RPBE//rev-vdW-DF2 gives the reaction Rh(cod)(Cp)* → Rh(cyclo[CCHCHCHCH])(cod)* + H* on Rh(211) precovered with 11.2 H per nm² (1.78 nm² cell, cod: 1,5-cyclooctadiene) a transition-state energy relative to the gas-phase reactant of 2.33 eV and a change in transition-state energy from the clean surface, with both energies relative to the gas of 1.67 eV.
RPBE//rev-vdW-DF2 gives the reaction CH3CH(CH3)OH* → CH3C(CH3)OH* + H* on Ru(0001) precovered with 11.8 F per nm² (1.02 nm² cell) (remark: the barrier may be too high, as the path starts above the reactants' lowest state; the barrier may be too low, as DFT didn't follow the whole path; any barrier to entering the layer is left out) a transition-state energy relative to the gas-phase reactant of 1.03 eV.